| compound | space group | theory | average high-frequency dielectric constant | long-wavelength index of refraction (isotropic average) | double refraction (n<sub>e</sub> − n<sub>o</sub>) |
|---|---|---|---|---|---|
| Cs<sub>2</sub>FI | P4/mbm, no. 127 | PBEsol | 2.865 | 1.692 | 0.072 |